DFT results

With r²SCAN+rVV10, we obtain for a top Al atom (originally bonded to 3 O) carrying 3 OCH3 (the surface has 3 H on its O atoms) on clean surface of amorphous Al₂O₃ (periodic surface cell, 1.11 nm² in area) (remark: one patch of a glass that a learned potential made) a Bader charge of the Al atom of 2.59 e, a Q_Bader(ligands, total) of -2.59 e, an outward displacement of the Al atom of 0.91 angstrom, a length of the shortest bond between Al and a surface atom of 1.86 angstrom and a residual coordination number of the Al atom to the surface of 2.
With r²SCAN+rVV10, we obtain for a top Al atom (originally bonded to 5 F) carrying 3 hfac (the surface has 3 F fewer) on AlF₃ in the amorphous phase (periodic surface cell, 1.39 nm² in area) (remark: a state may be metastable; crowded by its periodic images; one site of one small amorphous model) a Bader charge of the Al atom of 2.63 e, a Q_Bader(ligands, total) of -2.59 e, an outward displacement of the Al atom of 1.62 angstrom, a length of the shortest bond between Al and a surface atom of 1.73 angstrom and a residual coordination number of the Al atom to the surface of 1.